HSE06 hybrid DFT gives rhombohedral MgPbSe2 (space group R3m) a ΔEf of -0.9 eV per atom.

HSE06 hybrid DFT gives monoclinic RbInP (010) (space group C2/m) (8.3 Å thick) a ⟨dNN⟩ of 2.790 Å, a distance between the top and bottom atomic planes of the slab of 7.253 Å and a shortest interatomic distance of 2.467 Å.

r2SCAN meta-GGA gives orthorhombic dicalcium cuprate (Ca2CuO3) (space group Immm) a near-Fermi-level density of states (DOS, window half-width ≈ 0.4 eV) of 0.122 states/eV per atom.

HSE06 hybrid DFT gives Zr_Fe in awaruite (Ni3Fe) (substitution level 1/8) (remark: doubtful: it includes the strain energy of another functional's geometry) an energy of substitution of 0.0 eV.

PET-OMat-S+D3(BJ) (machine-learned potential) gives orthorhombic ZrSnS3Se (space group Pmn21) a modulus of rigidity (Hill average) of 19.72 GPa, an E_VRH of 50.20 GPa and a Poisson's ratio (Voigt–Reuss–Hill average) of 0.273.

r2SCAN+SOC predicts that Ga_Ge in trigonal Y3NiAl3Ge2 (space group P31m) (substitution level 1/6) has an energy of substitution of 0.3 eV.

r2SCAN meta-GGA predicts that Mg_Ga in cubic Mn2CoGa (space group F-43m) (substitution level 1/8) (remark: doubtful: the run may have ended in a false, metastable or unconverged electronic or spin state) has an energy of substitution of 1.3 eV.

PBEsol+DMFT predicts that monoclinic strontium iron niobate (Sr2FeNbO6) (space group P21/c) (remark: not the ground state) has a largest lasting magnetic moment of any d shell in the paramagnetic regime of 4.676 μ_B and a largest instantaneous d-shell moment m_inst of 4.706 μ_B.

MACE-MPA-0 (machine-learned potential) gives I substituting for Cl in CsClF2 (space group R-3m) (1 in 8) an energy of substitution of -0.6 eV.

r2SCAN+rVV10 predicts that Pd_Rh (next to 8 Rh and 4 Ru) in tetragonal Ru4Rh5 (space group I4/mmm) (substitution level 1/15) has an energy of substitution of 0.2 eV.

TPSS gives Re_Ta in monoclinic indium tantalate (substitution level 1/4) (remark: doubtful: it includes the strain energy of another functional's geometry) an energy of substitution of 5.9 eV.

SevenNet-l3i5 (machine-learned potential) gives monoclinic ordered Hf0.25Zr0.75MoSi (space group Pm) a modulus of rigidity (Hill average) of 53.97 GPa, an E_VRH of 145.2 GPa, a maximum phonon frequency at Γ (simulation cell) of 363.6 1/cm, an excess enthalpy over a mechanical mixture of Pnma HfMoSi and Pnma ZrMoSi of 0.098 meV/atom, a Poisson's ratio (Voigt–Reuss–Hill average) of 0.345 and a longitudinal sound speed in the polycrystalline material of 5.428 km s⁻¹.